Experiment gives LuPO4 (I41/amd) at ambient pressure a band gap of 8.27 eV (approximate value). zircon-type LuPO4 (space group I41/amd) (at 15 GPa) was studied in PBE0@PBE, where its calculated minimum direct band gap equals 9.460 eV.

CdSiCS (space group P3m1) was studied in GW (G₀W₀@PBEsol), where its calculated minimum direct band gap equals 1.731 eV.

Mg2BaP2 (space group P-3m1, trigonal) was studied in HSE06@PBE, where its calculated minimum direct band gap equals 2.545 eV.

InAl2N3 (space group P3m1) (-3% uniaxial strain along [1-100]) was studied in HSE06@PBE, where its calculated minimum direct band gap equals 1.466 eV.